First-principles data

Formula	System	Theory	d(Ga–Sn) at the TS (bond formed) [angstrom]	d(Cl–H) at the TS (bond formed) [angstrom]	TS bond length of the Sn–H bond that is cleaved [angstrom]	TS bond length of the Ga–Cl bond that is cleaved [angstrom]	Lower bound on ν‡ (imaginary mode, absolute value) [1/cm]
hydrogen-covered germanium (001) 2×1 surface	reaction GaCl3(g) + H* → GaCl2* + HCl(g) (exchange with a surface group; the two bonds swap partners) at a surface Sn atom next to Ge, surface supercell of 2.56 nm²	r2SCAN+rVV10	2.61	1.69	2.32	2.37	759